formula & symmetry & case & functional & remark & result \\
\hline
Ta4FeP & P4/mcc & W substituting for Ta, 1 in 16 & HSE06 & - & substitution energy 0.6 eV \\
BaAuIn2Ge & I4mm, #107 & - & r2SCAN+SOC & - & volume 26 Å³ per atom \\
B1 lead sulphide & - & Rh-for-Pb substitution (Rh_Pb), on 1 of 16 sublattice sites & AM05 & doubtful: it includes the strain energy of another functional's geometry & substitution energy 2.4 eV \\
CuPS & Pnma, #62 & neutral antisite S on the P sublattice (S_P), 24-atom simulation cell & PBEsol & - & density of states within about 0.4 eV of the Fermi level 0.131 states/eV per atom \\
SrPb2V2O8 & R-3m, #166 & - & r2SCAN & - & volume 14 Å³ per atom \\
FePt2 & - & thin (10-10)-oriented layer, ~15 Å thick & HSE06 & - & net magnetic moment 1.4 μB per atom \\
Fe13InGa2 & Amm2, #38 & - & BEEF-vdW & - & density of states within about 0.4 eV of the Fermi level 0.762 states/eV per atom; spin polarisation near the Fermi level -35.61 %; largest spin moment on one atom 2.558 μB \\
IrRhPd & P-3m1, #164 & - & r2SCAN & - & lattice constant a 2.719 Å; lattice constant c 13.36 Å \\